| Formula | Space group | Case | Method | Result |
|---|---|---|---|---|
| ordered BeTe$_{0.6}$Se$_{0.4}$ | C2 | temperature: 300 | DFT-r2SCAN | r2SCAN BTE lattice thermal conductivity along c at 300 K 36.18 W m-1 K-1; lattice thermal conductivity enhancement on isotopic purification at 300 K (r2SCAN) 41.2 % |
| Cd$_{3}$BeTe$_{4}$ | I-42m | temperature: 300 | DFT-r2SCAN | r2SCAN BTE lattice thermal conductivity along c at 300 K 3.88 W m-1 K-1; lattice thermal conductivity enhancement on isotopic purification at 300 K (r2SCAN) 1.81 % |
| defect chalcopyrite HgGa2Te4 | I-4 | temperature: 300 | DFT-r2SCAN | r2SCAN BTE lattice thermal conductivity along c at 300 K 1.88 W m-1 K-1 |
| ScTe$_{5}$ | P-1 | temperature: 300, grain: 50 | DFT-r2SCAN | r2SCAN BTE lattice thermal conductivity along c at 300 K 0.57 W m-1 K-1; proportion of κ$_{lat}$ remaining with grain-boundary scattering in 50 nm grains at 300 K (r²SCAN meta-GGA) 81.6 % |
| MgTe (magnesium telluride) | F-43m | temperature: 300 | DFT-r2SCAN | r2SCAN BTE lattice thermal conductivity along c at 300 K 18.08 W m-1 K-1 |
| Cd$_{2}$AsI | I-42d | temperature: 300 | DFT-r2SCAN | r2SCAN BTE lattice thermal conductivity along c at 300 K 0.62 W m-1 K-1 |
| ZnSe$_{2}$ (zinc diselenide) | P-42$_{1}$m | temperature: 300 | r2SCAN+rVV10 | r2SCAN BTE lattice thermal conductivity along c at 300 K 1.53 W m-1 K-1 |
| La$_{3}$RhO$_{6}$ | P2$_{1}$/c | temperature: 300 | DFT-r2SCAN | r2SCAN BTE lattice thermal conductivity along c at 300 K 1.98 W m-1 K-1 |
| Cu$_{2}$ZnSiTe$_{4}$ | I-4 | temperature: 300 | DFT-r2SCAN | r2SCAN BTE lattice thermal conductivity along c at 300 K 7.78 W m-1 K-1 |
| MgAl$_{2}$SiN$_{4}$ | Pmn2$_{1}$ | temperature: 300 | r2SCAN+rVV10 | r2SCAN BTE lattice thermal conductivity along c at 300 K 109.76 W m-1 K-1 |
| MgCdZn$_{2}$Se$_{4}$ | I-4 | temperature: 300 | r2SCAN+rVV10 | r2SCAN BTE lattice thermal conductivity along c at 300 K 6.59 W m-1 K-1 |
| CaSn$_{4}$Te$_{5}$ | R-3m | temperature: 300 | r2SCAN+rVV10 | r2SCAN BTE lattice thermal conductivity along c at 300 K 0.93 W m-1 K-1 |